Simulation summary

CuNbO3 (space group R-3c, rhombohedral), -3% uniaxial strain along [11-20] by DFT-PBE -> mean transverse strain 1.215 %
CoPdSi2 (space group P4mm, tetragonal) by PET-OMat-S (machine-learned potential) -> lowest optical phonon at the zone centre (negative if imaginary) 146.2 cm⁻¹
Ag8CrO6 (space group P63cm) by PBE+U -> lattice constant a 5.604 Å, lattice constant c 17.07 Å
TaWMoP3 (space group P3m1, trigonal) by DFT-PBEsol -> lattice constant a 3.231 Å, lattice constant c 9.697 Å, density 10.49 g/cm³, mean distance to the nearest neighbour 2.457 Å